{"formula": "SrVHTeO6", "sg": "#14", "case": "(100)-oriented surface, top layer SrHO, then O", "xc": "r2SCAN", "surface energy [J/m2]": 0.47}
{"formula": "sodium monophosphide", "sg": "#19", "case": "H at an interstitial site, Δμ at the growth limit of lowest defect ΔHf", "xc": "r2SCAN with HSE06 band edges", "formation energy with Fermi level in mid gap [eV]": 1.35}
{"formula": "NiPtIrO6", "sg": "P-31c", "case": "(0001) surface, ending in 3 O over PtIr and, on the other side, ending in Ni over 3 O", "xc": "r2SCAN", "mean surface energy [J/m²]": 0.76, "mean tensile surface stress averaged over directions [N/m]": -2.1}
{"formula": "thallium bismuth telluride", "sg": "#166", "case": "Te vacancy", "xc": "HSE06", "remark": "further charges may be stable", "transition level above valence band (+2/0) [eV]": 0.58, "transition level below conduction band (+2/0) [eV]": 0.09, "transition level above valence band (0/-2) [eV]": 0.58, "transition level below conduction band (0/-2) [eV]": 0.08}
{"formula": "nickel carbonate", "sg": "#167", "case": "(10-14)-oriented surface, top layer O, then NiCO, from the bulk band edges", "xc": "r2SCAN+U", "electron affinity [eV]": 3.39}
{"formula": "monoclinic sodium antimony disulfide", "sg": "#15", "case": "(010)-oriented surface, top layer Na, then Sb", "xc": "r2SCAN", "tensile surface stress averaged over directions [N/m]": 0.2}
{"formula": "chalcopyrite zinc germanium phosphide", "sg": "#122", "case": "(001)-oriented surface, top layer a half-occupied layer of P, then ZnGe", "xc": "r2SCAN", "empty surface states below conduction bottom [eV]": 0.64, "tensile surface stress averaged over directions [N/m]": 1.1}
{"formula": "K3Ge(OH)S3·H2O", "sg": "#2", "case": "N at the O position, 2i site at (0.46, 0.51, 0.21)", "xc": "r2SCAN with HSE06 band edges", "zero phonon line (electron capture at charge 0) [eV]": 2.70, "relaxation energy (electron capture at charge 0) [eV]": 1.59, "mean phonon energy (electron capture at charge 0) [meV]": 43, "classical barrier to nonradiative capture (electron capture at charge 0) [eV]": 0.19, "emission peak if radiative (electron capture at charge 0) [eV]": 1.10, "emission width at 300 K (electron capture at charge 0) [eV]": 0.75}
{"formula": "zinc blende gallium arsenide", "case": "Ti hopping between interstitial positions, 1+ charge state, unpaired electrons: 3", "xc": "HSE06", "migration barrier (in all three dimensions) [eV]": 1.59}
{"formula": "aluminum tantalate", "sg": "#12", "case": "Al self-interstitial", "xc": "r2SCAN with HSE06 band edges", "unpaired electrons (charge +3)": 0.00, "unpaired electrons (charge +2)": 1, "unpaired electrons (charge +1)": 0.00, "unpaired electrons (charge -1)": 0.00}
{"formula": "Zr2Ru3Sb2", "sg": "R3m", "case": "(10-11) surface, ending in half a plane of Sb over Ru, Zr, Ru, Sb and Ru, from the bulk band edges", "xc": "r2SCAN", "electron affinity [eV]": 3.19}
{"formula": "Ag2Ti2P2S11", "sg": "#62", "case": "(001)-oriented surface, top layer 3 S, then 2 Ti", "xc": "r2SCAN+rVV10", "surface energy [J/m2]": 0.19}
{"formula": "rhombohedral lanthanum cobalt manganite", "xc": "r2SCAN+U", "site moments (Co) [μB]": 2.52, "site moments (Mn) [μB]": 2.76}
{"formula": "La3WO7", "sg": "#11", "case": "(010)-oriented surface, top layer La2O3, then 2 O, from the bulk band edges", "xc": "r2SCAN+U", "ionization potential [eV]": 2.28}
{"formula": "potassium pentafluoroaluminate", "sg": "#123", "case": "(110)-oriented surface, top layer a half-occupied layer of K, then F", "xc": "r2SCAN", "tensile surface stress averaged over directions [N/m]": -0.1}
{"formula": "BOS", "sg": "P1", "case": "(01-1) surface, ending in O over O and 2 B and, on the other side, ending in 2 S over 2 B", "xc": "r2SCAN+rVV10", "mean surface energy [J/m²]": 0.17, "mean tensile surface stress averaged over directions [N/m]": 0.0}